Simulation summary

a-InGaZnO4 at a low density of 5.53 g/cm³, O atom (bonded to 1 In, 1 Ga and 2 Zn; 3.79 Å from the defect) at an O vacancy (charge +2; the missing O was bonded to 1 Ga and 2 Zn; nearest metals Zn at 2.3 Å, Ga at 2.3 Å, Ga at 3.0 Å, Zn at 3.2 Å and Ga at 3.8 Å) by HSE06 on r2SCAN geometries (remark: such values missed their lab check; a learned potential made the glass; includes a lasting rearrangement of the glass) → ¹⁷O quadrupole coupling C_Q (eQV_zz/h) 2.41 MHz